DFT results

Within PBE, a 2D form of HfZrP2I2 (remark: doubtful) is found to have an electron affinity of 4.70 eV.
Within PBEsol, a sheet of SnO (+1% uniaxial strain in its plane, at right angles to a shortest lattice vector) is found to have an electron affinity of 3.02 eV.
Within BLYP+SOC, a 2D form of SnSSe (remark: doubtful) is found to have an electron affinity of 4.79 eV.
A 2D form of BiSc3SeTe5 was studied in r²SCAN (remark: doubtful), where its electron affinity equals 4.08 eV.
Within PBE, a sheet of MoSSe (+1% biaxial strain in its plane) (remark: doubtful) is found to have an electron affinity of 3.81 eV.
A 2D form of InTeI (uniaxial strain of +3% parallel to the shortest primitive vector, no Poisson relaxation) was studied in HSE06@PBE, where its electron affinity equals 4.16 eV.
A 2D form of SnSc2Se4 was studied in rev-vdW-DF2 (remark: doubtful), where its electron affinity equals 5.11 eV.
Within PBE+D3(BJ), a 2D form of cadmium chloride (CdCl2) is found to have an electron affinity of 3.93 eV.
A 2D form of BiSbBr6 was studied in PBEsol, where its electron affinity equals 4.20 eV.
A 2D form of AuHO2 (uniaxial strain of +1.5% parallel to the shortest primitive vector, no Poisson relaxation) was studied in PBE (remark: doubtful), where its electron affinity equals 5.08 eV.
A 2D form of copper tungsten sulfide (Cu2WS4) (uniaxial strain of +2% in the sheet plane, transverse to the shortest primitive vector) was studied in HSE06, where its electron affinity equals 3.93 eV.
Within PBE, a sheet of NbSeSCl2 is found to have an electron affinity of 3.75 eV.
Within LDA, a 2D form of Sn2Ge2Se5S3 (biaxial in-plane strain ε = -2.4%) (remark: doubtful) is found to have an electron affinity of 5.78 eV.
Within PW91, a 2D form of MgMnCl4 is found to have an electron affinity of 4.43 eV.
Within PBE, a 2D form of CuTe2Cl (biaxial in-plane strain ε = +3.6%) is found to have an electron affinity of 4.27 eV.
A sheet of AlPN2 (+1.6% biaxial strain in its plane) was studied in PBE+D4, where its electron affinity equals 4.34 eV.
A sheet of Sb2S3 (+2.4% uniaxial strain along a shortest lattice vector) was studied in PBEsol, where its electron affinity equals 5.33 eV.
A sheet of BiSb3Te6 (+1% biaxial strain in its plane) was studied in RPBE+D3, where its electron affinity equals 4.17 eV.
A sheet of WRe2S3Se3 (+2% biaxial strain in its plane) was studied in PBEsol (remark: doubtful), where its electron affinity equals 4.25 eV.
A 2D form of Sc2Se2Te (at the lattice parameters of Ga2Se2Te) was studied in r²SCAN, where its electron affinity equals 4.73 eV.
Within r²SCAN, a 2D form of MgMnBr4 is found to have an electron affinity of 3.68 eV.
Within LDA, a 2D form of WMoO6 (biaxial in-plane strain ε = -0.75%) (remark: doubtful) is found to have an electron affinity of 7.65 eV.
Within PBEsol, a 2D form of InGaTe2 (remark: doubtful) is found to have an electron affinity of 3.90 eV.
Within PBEsol, a 2D form of Ge2PBr (biaxial in-plane strain ε = -1%) is found to have an electron affinity of 4.25 eV.
A 2D form of GeBi2Te4 was studied in PBEsol (remark: doubtful), where its electron affinity equals 4.80 eV.
A sheet of SiPH6F was studied in TPSS (remark: doubtful), where its electron affinity equals 2.21 eV.
Within HSE06, a 2D form of Bi3SbTe6 is found to have an electron affinity of 4.27 eV.
Within HSE06@PBE, a 2D form of SnSb2Te4 (biaxial in-plane strain ε = +1.5%) is found to have an electron affinity of 4.27 eV.
A sheet of WTeSe was studied in LDA (remark: doubtful), where its electron affinity equals 3.39 eV.
Within r²SCAN, a 2D form of Sn2PtSSe5 (biaxial in-plane strain ε = +4.5%) (remark: doubtful) is found to have an electron affinity of 4.92 eV.
Within PBE, a 2D form of molybdenum disulfide (MoS2) (at the lattice parameters of MoSe2) is found to have an electron affinity of 4.99 eV.
Within r²SCAN, a 2D form of BaSb2Te4 (at the lattice parameters of PbSb2Te4) is found to have an electron affinity of 4.31 eV.